Simulation summary

La3Pt2Sn4 (space group C2/m) was studied in DFT (r2SCAN), where its volume-normalised absorption cross-section of a small spherical particle in water over 400–700 nm equals 15 μm²/μm³ and its volume-normalised absorption cross-section of a small spherical particle in water over 700–1350 nm equals 5.7 μm²/μm³.

Within DFT (r2SCAN), AuPd3Sr4 (space group Pmm2, orthorhombic) is found to have a volume-normalised absorption cross-section of a small spherical particle in water over 400–700 nm of 25 μm²/μm³ and a volume-normalised absorption cross-section of a small spherical particle in water over 700–1350 nm of 8.1 μm²/μm³.

Within DFT (r2SCAN), BeCoNpP2 (space group I-4m2, tetragonal) is found to have a volume-normalised absorption cross-section of a small spherical particle in water over 400–700 nm of 16 μm²/μm³ and a volume-normalised absorption cross-section of a small spherical particle in water over 700–1350 nm of 5.1 μm²/μm³.

La3PTe2 (space group P-3m1) was studied in r²SCAN+rVV10, where its volume-normalised absorption cross-section of a small spherical particle in water over 400–700 nm equals 8.7 μm²/μm³ and its volume-normalised absorption cross-section of a small spherical particle in water over 700–1350 nm equals 23 μm²/μm³.

InAg2Ca3 (space group Cmmm, orthorhombic) was studied in DFT (r2SCAN), where its volume-normalised absorption cross-section of a small spherical particle in water over 400–700 nm equals 36 μm²/μm³ and its volume-normalised absorption cross-section of a small spherical particle in water over 700–1350 nm equals 5.8 μm²/μm³.

Within DFT (r2SCAN), Co5LaP2 (space group Immm, orthorhombic) is found to have a volume-normalised absorption cross-section of a small spherical particle in water over 400–700 nm of 18 μm²/μm³ and a volume-normalised absorption cross-section of a small spherical particle in water over 700–1350 nm of 4.4 μm²/μm³.

Within DFT (r2SCAN), GaPtCu2 (space group F-43m, cubic) is found to have a volume-normalised absorption cross-section of a small spherical particle in water over 400–700 nm of 34 μm²/μm³ and a volume-normalised absorption cross-section of a small spherical particle in water over 700–1350 nm of 1.4 μm²/μm³.

Within DFT (r2SCAN), Nb13Ti3 (space group Amm2, orthorhombic) is found to have a volume-normalised absorption cross-section of a small spherical particle in water over 400–700 nm of 14 μm²/μm³ and a volume-normalised absorption cross-section of a small spherical particle in water over 700–1350 nm of 3.7 μm²/μm³.

Within DFT (r2SCAN), Ti2Rh2Sn (space group P4/mbm) is found to have a volume-normalised absorption cross-section of a small spherical particle in water over 400–700 nm of 10 μm²/μm³ and a volume-normalised absorption cross-section of a small spherical particle in water over 700–1350 nm of 3.7 μm²/μm³.

La4Ni2Ag5 (space group P2/m) was studied in DFT (r2SCAN), where its volume-normalised absorption cross-section of a small spherical particle in water over 400–700 nm equals 22 μm²/μm³ and its volume-normalised absorption cross-section of a small spherical particle in water over 700–1350 nm equals 6.2 μm²/μm³.

TaRhIrCu (space group F-43m) was studied in DFT (r2SCAN), where its volume-normalised absorption cross-section of a small spherical particle in water over 400–700 nm equals 9.6 μm²/μm³ and its volume-normalised absorption cross-section of a small spherical particle in water over 700–1350 nm equals 3.8 μm²/μm³.

Al3Ba2Si (space group Pmm2, orthorhombic) was studied in DFT (r2SCAN), where its volume-normalised absorption cross-section of a small spherical particle in water over 400–700 nm equals 12 μm²/μm³ and its volume-normalised absorption cross-section of a small spherical particle in water over 700–1350 nm equals 5.7 μm²/μm³.

Within DFT (r2SCAN), Hf3AsP2 (space group P63/mmc, hexagonal) is found to have a volume-normalised absorption cross-section of a small spherical particle in water over 400–700 nm of 23 μm²/μm³ and a volume-normalised absorption cross-section of a small spherical particle in water over 700–1350 nm of 5.1 μm²/μm³.

ZnPa2Si3 (space group P-6m2, hexagonal) was studied in DFT (r2SCAN), where its volume-normalised absorption cross-section of a small spherical particle in water over 400–700 nm equals 12 μm²/μm³ and its volume-normalised absorption cross-section of a small spherical particle in water over 700–1350 nm equals 6.5 μm²/μm³.

Ra2PtCmO6 (space group Fm-3m, cubic) was studied in DFT (r2SCAN), where its volume-normalised absorption cross-section of a small spherical particle in water over 400–700 nm equals 4.7 μm²/μm³ and its volume-normalised absorption cross-section of a small spherical particle in water over 700–1350 nm equals 10 μm²/μm³.

Within DFT (r2SCAN), La6ON5 (space group C2/m) is found to have a volume-normalised absorption cross-section of a small spherical particle in water over 400–700 nm of 8.8 μm²/μm³ and a volume-normalised absorption cross-section of a small spherical particle in water over 700–1350 nm of 16 μm²/μm³.